{"formula": "ordered Mg0.5Cd0.5I2", "case": "atomically thin sheet", "xc": "PBEsol", "remark": "doubtful: it includes the strain energy of another functional's geometry", "alloy formation energy referenced to the corresponding CdI2 and MgI2 sheets [meV/atom]": 2.401}